Q: What does HSE06 hybrid DFT give for V2Al3 in C2/m (+2% uniaxial strain along [001], other dimensions held)?
A: The calculated band gap is 0.00 eV.